{"compound": "amorphous ternary oxide containing gallium and zinc in a mole ratio of 1 to 1", "system": "O atom (bonded to 2 Ga; to 2 Ga and 1 Zn without the defect; 3.23 Å from the defect) at an O vacancy (charge +2; the missing O was bonded to 2 Ga and 1 Zn; nearest metals Zn at 2.0 Å, Ga at 2.2 Å, Ga at 2.9 Å, Zn at 3.3 Å and Ga at 3.5 Å)", "method": "DFT (r2SCAN)", "remark": "such values missed their lab check; a learned potential made the glass; the sign means little, as η is near 1", "quadrupole coupling C_Q of ¹⁷O [MHz]": 4.21, "field-gradient asymmetry η": 0.96}